Simulation summary

## orthorhombic Ag$_2$Rb$_2$Se$_4$Sn (space group C222)
DFT-HSE06 results
onset of strong absorption (10 per μm): 3.480 eV
reflectance at 589 nm: 17.02 %
refractive index at 589 nm: 2.397
extinction coefficient at 589 nm: 0.128
refractive index at 193 nm: 1.982
extinction coefficient at 193 nm: 1.320

## orthorhombic Hg$_3$PbS$_2$Se$_2$ (space group Cmm2)
DFT-PBEsol results
onset of strong absorption (10 per μm): 1.475 eV
reflectance at 589 nm: 34.82 %
refractive index at 589 nm: 3.345
refractive index at 193 nm: 1.801
extinction coefficient at 193 nm: 1.634

## monoclinic Cu$_2$MgSSe$_3$Si (space group Cm)
DFT-r2SCAN results
onset of strong absorption (10 per μm): 2.560 eV
reflectance at 589 nm: 25.14 %
refractive index at 589 nm: 3.005
extinction coefficient at 589 nm: 0.131
refractive index at 193 nm: 2.477
extinction coefficient at 193 nm: 1.749

## orthorhombic CaHfSe$_3$ (space group Amm2)
DFT-HSE06 results
onset of strong absorption (10 per μm): 2.077 eV
reflectance at 589 nm: 30.95 %
refractive index at 589 nm: 3.427
extinction coefficient at 589 nm: 0.505
refractive index at 193 nm: 1.832
extinction coefficient at 193 nm: 1.304

## tetragonal Ge$_3$O$_8$Pb$_5$ (space group I4mm)
DD-r2SCANH results
onset of strong absorption (10 per μm): 3.295 eV
reflectance at 589 nm: 20.09 %
refractive index at 589 nm: 2.625
extinction coefficient at 589 nm: 0.002
refractive index at 193 nm: 2.083
extinction coefficient at 193 nm: 1.729

## luzonite AsCu$_3$S$_4$, pressurized to 1.5 GPa
DFT-r2SCAN results
onset of strong absorption (10 per μm): 0.828 eV
reflectance at 589 nm: 29.41 %
refractive index at 589 nm: 3.138
extinction coefficient at 589 nm: 0.812
refractive index at 193 nm: 2.346
extinction coefficient at 193 nm: 1.288
measured: AsCu3S4 (enargite, Pmn21) at ambient pressure: refractive index 3.081 (least principal value)

## Ca2LuSbO6 (space group C2/m)
DFT-PBEsol results
onset of strong absorption (10 per μm): 4.337 eV
reflectance at 589 nm: 12.86 %
refractive index at 589 nm: 2.118
extinction coefficient at 589 nm: 0.000
refractive index at 193 nm: 2.811
extinction coefficient at 193 nm: 0.879

## monoclinic Pb$_2$S$_4$SnZn (space group Pm)
DFT-r2SCAN results
onset of strong absorption (10 per μm): 2.370 eV
reflectance at 589 nm: 29.81 %
refractive index at 589 nm: 3.397
extinction coefficient at 589 nm: 0.161
refractive index at 193 nm: 1.405
extinction coefficient at 193 nm: 1.873